Simulation summary

formula; symmetry; system; method; remark; result
Rh3Ta; P6_3/mmc, hexagonal; on the lattice of TaCo3; DFT-HSE06; -; near-Fermi-level density of states (DOS, window half-width ≈ 0.2 eV) 0.366 states/eV per atom
Mo3Ta4; C2/m, monoclinic; +1% biaxial strain in the (001) plane, other dimensions held; SOGGA11; -; "near-Fermi-level density of states (DOS, window half-width ≈ 0.2 eV) 0.705 states/eV per atom; E_strained − E_unstrained 4.369 meV per atom; avg. in-plane stress (+ = tension) 4.479 GPa"
NiRu7; Pmmm, orthorhombic; -; HSE12s; -; near-Fermi-level density of states (DOS, window half-width ≈ 0.2 eV) 0.796 states/eV per atom
NiCoSi2; P2_1, monoclinic; +2.4% biaxial strain in the (010) plane; BLYP; doubtful: the average over energy may be far from the value at the Fermi level itself, and can even change the other way; near-Fermi-level density of states (DOS, window half-width ≈ 0.2 eV) 0.405 states/eV per atom
Zn2LaSrSi2; P-3m1, trigonal; +2.25% biaxial strain in the (0001) plane, other dimensions held; BLYP; -; "near-Fermi-level density of states (DOS, window half-width ≈ 0.2 eV) 0.404 states/eV per atom; E_strained − E_unstrained 11.64 meV per atom; avg. in-plane stress (+ = tension) 3.071 GPa"
cubic Laves phase Ir2U; -; -; PBEsol+SOC; doubtful; "near-Fermi-level density of states (DOS, window half-width ≈ 0.2 eV) 1.675 states/eV per atom; highest spin magnetic moment among all atomic sites 0.826 μ_B; largest magnitude of the atomic orbital moment μL 0.676 μ_B"
Al4Ga3Ba2Ge; P-4m2, tetragonal; +1.5% biaxial strain in the (001) plane; DFT-PBEsol; -; "near-Fermi-level density of states (DOS, window half-width ≈ 0.2 eV) 0.243 states/eV per atom; E_strained − E_unstrained 3.050 meV per atom; avg. in-plane stress (+ = tension) 1.474 GPa"
Al3AgMn2; P4/mmm, tetragonal; -; PBEsol+SOC; -; "near-Fermi-level density of states (DOS, window half-width ≈ 0.2 eV) 0.500 states/eV per atom; highest spin magnetic moment among all atomic sites 2.083 μ_B; largest magnitude of the atomic orbital moment μL 0.030 μ_B"
Al2AgAu6; Fmmm, orthorhombic; -; DFT-r2SCAN; -; near-Fermi-level density of states (DOS, window half-width ≈ 0.2 eV) 0.242 states/eV per atom
Al2NiRu4W; R-3m, rhombohedral; -; DFT-PBEsol; -; near-Fermi-level density of states (DOS, window half-width ≈ 0.2 eV) 0.702 states/eV per atom
MgAu2Al; Fm-3m; -; LDA (VWN)+SOC; -; near-Fermi-level density of states (DOS, window half-width ≈ 0.2 eV) 0.265 states/eV per atom
Pb2Ti3Zr3; P-6m2, hexagonal; -; DFT-PBEsol; -; near-Fermi-level density of states (DOS, window half-width ≈ 0.2 eV) 1.040 states/eV per atom